The band of the twist of CH2 bonded to C and Si (mixed with the rock of CH3 bonded to C; the higher in wavenumber of 2 such; one mode per cell) at the reacting site after the step O-H* + O-Si(nPr)Cl2* → (O)2Si(nPr)Cl* + HCl (earlier: Si(nPr)Cl3 binds at O-H and loses Cl as HCl) on amorphous SiO2 surface carrying 4.1 × 10¹⁴ OH/cm² (A_cell = 1.5 nm²) was studied in r²SCAN+rVV10 (remark: one small patch, and a learned potential made the glass; the product may have lower forms), where its assigned motion's contribution to the vibrational band equals 39 %.
The band of the Si-O stretch of O bonded to three Al and Si (mixed with the symmetric Al-O stretch of O bonded to three Al and Si; one mode per cell) at the reacting site after the step SiMe3(NMe2) → SiMe3* + NMe2* on pristine (0001) facet of alpha-Al2O3 (A_cell = 1.4 nm²) was studied in r²SCAN+rVV10 (remark: other bonds also changed, which the equation doesn't show; the product may have lower forms; less sure, as it couples to atoms that were held), where its assigned motion's contribution to the vibrational band equals 44 %.
The band of the Hf-O stretch of OH bonded to Hf (mixed with the motion of the slab's own bonds; one mode per cell) at the reacting site before the step O-H* + ZnEt2 → O-ZnEt* + C2H6 on hydroxylated monoclinic HfO2(-111), with 2.3 terminal OH and 2.3 bridging OH per nm² (1.3 nm² cell) was studied in r²SCAN+rVV10 (remark: less sure, as it couples to atoms that were held), where its assigned motion's contribution to the vibrational band equals 52 %.
Within r²SCAN+rVV10, the band of the rock of CH2 bonded to C and N (mixed with the rock of CH3 bonded to C; the lower in wavenumber of 2 such; one mode per cell) at the reacting site before the step N-Hf(NH2)(NEtMe)2* + NH3 → N-Hf(NH2)2(NEtMe)* + HNEtMe (earlier: Hf(NEtMe)4 binds at N-H and loses NEtMe as HNEtMe, then NH3 replaces the grafted group's NEtMe with NH2, releasing HNEtMe) on NH2/NH-terminated β-Si3N4(0001) (6.0 NH2 nm⁻², 6.0 NH nm⁻²) (A_cell = 1.5 nm²) is found to have an assigned motion's contribution to the vibrational band of 45 %.
Within r²SCAN+rVV10, the band of the Ga-O stretch of OH bonded to two Ga (mixed with the In-O stretch of OH bonded to Ga and In; the lower in wavenumber of 2 such; one mode per cell) at the reacting site after the step O-GaMe2* + H2O → O-GaMe(OH)* + CH4 (earlier: GaMe3 binds at O-H and loses Me as CH4) on amorphous InGaZnO4 surface carrying 6.9 × 10¹⁴ OH/cm² (A_cell = 1.2 nm²) (remark: one small patch, and a learned potential made the glass; the product may have lower forms; less sure, as it couples to atoms that were held) is found to have an assigned motion's contribution to the vibrational band of 79 %.
Within r²SCAN+rVV10, the band of the torsion of OH bonded to Ga (mixed with the Ga-O stretch of OH2 bonded to Ga; the 3rd highest in wavenumber of 4 such; one mode per cell) on GaN(0001), with OH on three in four of the top Ga atoms and H2O on the rest (1.0 nm² cell) (remark: the slab has an unscreened polarization field) is found to have an assigned motion's contribution to the vibrational band of 63 %.
The band of the bend of CH bonded to two C and Ru (mixed with the skeletal bend at CH bonded to two C and Ru; the 6th highest in wavenumber of 7 such; 11 modes per cell) at the reacting site after the step RuCp2 → C10H9Ru* + H* (RuCp2 dissociates at a C-H bond of a ring) on Ir(111), with a quarter layer of O in fcc hollows (2×2) (1.0 nm² cell) was studied in r²SCAN+rVV10 (remark: the product may have lower forms), where its assigned motion's contribution to the vibrational band equals 79 %.
Within r²SCAN+rVV10, the band of the rock of BH2 bonded to two Ge (mixed with the twist of BH2 bonded to two Ge; one mode per cell) at the reacting site after the step B2H6(g) → BH3* + BH3(g) (at two bonded surface atoms (bare Ge and bare Ge)) on otherwise H-passivated (110) surface of Ge (A_cell = 1.4 nm²) (remark: the product may have lower forms) is found to have an assigned motion's contribution to the vibrational band of 62 %.
The band of the wag of NH2 bonded to Si (the higher in wavenumber of 2 such; one mode per cell) at the reacting site after the step N-H* + MoO2Cl2 → N-MoO2Cl* + HCl on Si(100)-2×1 saturated with one NH2 and one H per dimer (NH2 groups aligned on one side of the row) (A_cell = 1.2 nm²) was studied in r²SCAN+rVV10 (remark: the product may have lower forms), where its assigned motion's contribution to the vibrational band equals 74 %.
The band of the rock of CH3 bonded to N (mixed with the antisymmetric deformation of CH3 bonded to N; the highest in wavenumber of 3 such; 4 modes per cell) at the reacting site after the step Hf(NMe2)4 → Hf(NMe2)3* + NMe2* on Ru(0001), with a quarter layer of O in hcp hollows (2×2) (A_cell = 1.0 nm²) was studied in r²SCAN+rVV10 (remark: the product may have lower forms), where its assigned motion's contribution to the vibrational band equals 73 %.
Within r²SCAN+rVV10, the band of the skeletal bend at C bonded to Mo and O (mixed with the skeletal bend at Mo bonded to five C and four Cu; the 3rd highest in wavenumber of 3 such; 3 modes per cell) at the reacting site after the step Mo(CO)6 → Mo(CO)5* + CO* on bare Cu(111) (0.9 nm² cell) (remark: the product may have lower forms) is found to have an assigned motion's contribution to the vibrational band of 73 %.
Within r²SCAN+rVV10, the band of the bend of OH bonded to Mo and two Zr (mixed with the bend of OH bonded to two Zr; the higher in wavenumber of 2 such; one mode per cell) at the reacting site after the step O-H* + MoO2Cl2 → O-MoO2Cl* + HCl on hydroxylated monoclinic ZrO2(001) (bridging OH density 7.5 nm⁻²) (A_cell = 1.1 nm²) (remark: the product may have lower forms) is found to have an assigned motion's contribution to the vibrational band of 69 %.
The band of the rock of CH3 bonded to Al (mixed with the rock of CH3 bonded to Al and Mo; the higher in wavenumber of 2 such; one mode per cell) at the reacting site after the step AlHMe2 → AlMe2* + H* on pristine Mo(110) slab (A_cell = 1.1 nm²) was studied in r²SCAN+rVV10 (remark: the product may have lower forms), where its assigned motion's contribution to the vibrational band equals 65 %.
The band of the umbrella of CH3 bonded to N (mixed with the antisymmetric deformation of CH3 bonded to Si; 2 modes per cell) at the reacting site after the step SiMe3(NMe2) → SiMe3* + NMe2* on adsorbate-free InAs(110) (A_cell = 1.6 nm²) was studied in r²SCAN+rVV10 (remark: the product may have lower forms), where its assigned motion's contribution to the vibrational band equals 78 %.
Within r²SCAN+rVV10, the band of the rock of CH3 bonded to N (mixed with the skeletal bend at N bonded to two C and two La; the 4th highest in wavenumber of 4 such; one mode per cell) at the reacting site after the step SiMe3(NMe2) → SiMe3* + NMe2* on bare hexagonal La2O3(0001) (A_cell = 1.2 nm²) (remark: the product may have lower forms) is found to have an assigned motion's contribution to the vibrational band of 39 %.